Calculated properties

DFT-r2SCAN run on Y3LuB4 in Cm, +0.8% biaxial strain in the (001) plane finished: longest distance from Y to its first shell of neighbours = 2.735 Å, strain normal to the (001) plane = -0.492 %
DFT-r2SCAN run on M'-YTaO4 in P2/c, -2% biaxial strain in the (100) plane finished: longest distance from Y to its first shell of neighbours = 2.467 Å, strain normal to the (100) plane = 1.327 %
DFT-HSE06 run on YMoO3 in Pnma, +1.2% uniaxial strain along [001] (remark: not the ground state) finished: longest distance from Y to its first shell of neighbours = 2.808 Å, mean transverse strain = -0.424 %
DFT-r2SCAN run on orthorhombic AgNiY₂ in No. 38 finished: longest distance from Y to its first shell of neighbours = 3.026 Å
DFT-HSE06 run on monoclinic ScSrTe₄Y in No. 10, +0.8% (001) biaxial strain finished: longest distance from Y to its first shell of neighbours = 3.084 Å, strain normal to the (001) plane = -0.660 %
DFT-r2SCAN run on orthorhombic La₂O₄SeTeY₂ in No. 38 finished: longest distance from Y to its first shell of neighbours = 2.244 Å
DFT-r2SCAN run on monoclinic Pd₃Pt₆ScY₂ in No. 12, -0.75% (010) biaxial strain finished: longest distance from Y to its first shell of neighbours = 2.898 Å, strain normal to the (010) plane = 0.659 %
DFT-r2SCAN run on Y2GeO5 in Cmc21, +2% biaxial strain in the (001) plane finished: longest distance from Y to its first shell of neighbours = 2.455 Å, strain normal to the (001) plane = -0.904 %
DFT-r2SCAN run on monoclinic CdIn₆Y₃Zn₂ in No. 12, uniaxial [010] strain of +1% finished: longest distance from Y to its first shell of neighbours = 3.228 Å, mean transverse strain = -0.213 %
HSE06+D3 run on YTeBr in Pmmn, -1% biaxial strain in the (001) plane finished: longest distance from Y to its first shell of neighbours = 3.071 Å, strain normal to the (001) plane = 0.565 %
DFT-r2SCAN run on orthorhombic InN₃ScY in No. 44, -0.5% (001) biaxial strain finished: longest distance from Y to its first shell of neighbours = 2.392 Å, strain normal to the (001) plane = 0.289 %
DFT-r2SCAN run on orthorhombic InN₄ScY₂ in No. 25 finished: longest distance from Y to its first shell of neighbours = 2.462 Å
DFT-r2SCAN run on orthorhombic yttrium sesquioxide in No. 60 finished: longest distance from Y to its first shell of neighbours = 2.388 Å
DFT-r2SCAN run on CrB-type YSi in Cmcm, -4.5% uniaxial strain along [010] finished: longest distance from Y to its first shell of neighbours = 3.074 Å, mean transverse strain = 0.721 %
DFT-r2SCAN run on monoclinic AgSe₂Y in No. 12, +1% (010) biaxial strain finished: longest distance from Y to its first shell of neighbours = 2.906 Å, strain normal to the (010) plane = -0.627 %
DFT-r2SCAN run on beta-Y2Si2O7 in C2/m, +1% biaxial strain in the (001) plane finished: longest distance from Y to its first shell of neighbours = 2.333 Å, strain normal to the (001) plane = -1.141 %